## Ag2CuNpO6 (C2/m)
r²SCAN results
volume: 13.2 Å³ per atom

## Cs3Bi2ScS6 (C2/m)
r²SCAN+rVV10 results
energy of formation: -1.29 eV per atom

## Ba2ScTaS6 (R-3m)
r²SCAN results
distance to the next valence band: 0.09 eV

## Cm2MoN4 (Fddd)
HSE06 results
calculated band gap: 1.80 eV